ordered W0.5Mo0.5GeSi in Cm, neutral antisite W on the Mo sublattice (W(Mo)), 36-atom simulation cell, with respect to the elemental phases | PET-MAD-S 1.6 (machine-learned potential) | defect formation energy: 0.57 eV
SrCuO2 in Cmcm, (001) surface, 7.8 Å film | DFT (PBEsol) | E_vac − E_CBM: 3.38 eV